Formula; Case; Theory; Remark; Tilt of the tails from the surface normal [degrees]
adsorbate-free Au(111) surface; ordered monolayer of the amine C12H27N (R-NH2 → RNH2*, R = dodecyl), 4.58 molecules per nm², 1 per cell; rev-vdW-DF2; "this kind of calculation missed its lab check; such tilts were far too large; without the herringbone reconstruction"; 37